{"compound": "tetragonal Sr-Y-Au compound SrY2Au2", "space_group": "P4/mbm, #127", "method": "DFT (r2SCAN)", "ΔHf [eV/atom]": -0.65}
{"compound": "tetragonal calcium lanthanum antimonide (CaLaSb)", "space_group": "I4/mmm, #139", "method": "r2SCAN+rVV10", "ΔHf [eV/atom]": -1.08}
{"compound": "monoclinic cesium silver fluoride (CsAg5F8)", "space_group": "C2/m, #12", "method": "DFT (r2SCAN)", "ΔHf [eV/atom]": -1.47}
{"compound": "orthorhombic Sc-Fe compound Sc3Fe", "space_group": "Cmcm, #63", "method": "DFT (r2SCAN)", "ΔHf [eV/atom]": 0.02}